First-principles data

With HSE06, we obtain for near-interface V_O, SiO2 on Si-strained Si0.5Ge0.5(001) (interface 1, depth 4.2 Å into a-SiO2, 2 silicon neighbors) (remark: one site in one model; shallow levels aren't counted) a stable charge state for E_F from E_V to E_C in Si0.5Ge0.5 of 0.00 e.

With HISS, we obtain for Ge on Si's site near the interface of pseudomorphic Si0.5Ge0.5 on Si(001) (0.7 Å on the Si side of interface 1, site with 1 Ge and 3 Si bonded neighbours) (remark: one site in one model; shallow levels aren't counted) a stable charge state for E_F from E_V to E_C in Si0.5Ge0.5 of 0.00 e.